Simulation summary

Task: estimate the r2SCAN meta-GGA result for an ordered alloy with C on 1 of 32 Si sites in Si (Fd-3m) (neutral Si31C cell of symmetry I-43m, in shear on (111) along [11-2], other stresses relaxed).
Answer: ε⊥ (normal to the slip plane) at shear strain γ = 1.4% 0.0 %, ε⊥ (normal to the slip plane) at shear strain γ = 3.5% 0.0 %, ε⊥ (normal to the slip plane) at shear strain γ = 7% 0.1 %, ε⊥ (normal to the slip plane) at shear strain γ = 10.5% 0.1 %, ε⊥ (normal to the slip plane) at shear strain γ = 14% 0.1 % and ε⊥ (normal to the slip plane) at shear strain γ = 17.5% 0.1 %

Task: estimate the r2SCAN meta-GGA result for InP (F-43m) (in shear on (001) along [110], other stresses relaxed).
Answer: ε⊥ (normal to the slip plane) at shear strain γ = 21% 3.4 %, ε⊥ (normal to the slip plane) at shear strain γ = 24.5% 4.3 %, ε⊥ (normal to the slip plane) at shear strain γ = 28% 5.3 %, ε⊥ (normal to the slip plane) at shear strain γ = 31.5% 6.5 %, ε⊥ (normal to the slip plane) at shear strain γ = 35% 7.5 % and ε⊥ (normal to the slip plane) at shear strain γ = 38.5% 10.4 %

Q: What does r2SCAN meta-GGA give for an ordered alloy with Sc on 1 of 6 Al sites in AlN (P63mc) (wurtzite structure, neutral Al5ScN6 cell of symmetry P31m, in shear on (10-10) along [-12-10], other stresses relaxed)?
A: The ε⊥ (normal to the slip plane) at shear strain γ = 21% is 3.0 %, the ε⊥ (normal to the slip plane) at shear strain γ = 22.3% is 3.2 %, the ε⊥ (normal to the slip plane) at shear strain γ = 24.5% is 3.6 % and the ε⊥ (normal to the slip plane) at shear strain γ = 28% is 4.1 %.